Calculated properties

Crystal	Space group	System	Method	Remark	Highest optical phonon frequency at Γ [cm⁻¹]
Mg3GeTe4	I-42m	-	GGA-PBEsol	without LO-TO splitting	253
Al4Ir2Ti	#166	with the lattice vectors of Ir2CuAl4	PET-OMAD-S (machine-learned potential)	without LO-TO splitting	416
AlGa4P4Sb	#44	ε_biax = -2% in the (001) plane	MACE-MPA-0 (machine-learned potential)	without LO-TO splitting	428
In2Te5	#87	ε_biax = -4.5% in the (001) plane, all other strains zero	GGA-PBEsol	without LO-TO splitting	194
Hf5Ni3	#123	-	SevenNet-0 (machine-learned potential)	without LO-TO splitting	129
AgAu4Zr	#216	with the lattice vectors of ZrAgCu4	GGA-PBEsol	without LO-TO splitting	448
CdPd	#62	-	r²SCAN	without LO-TO splitting	180
BaCu4Sb2	#65	-	GGA-PBEsol	without LO-TO splitting	227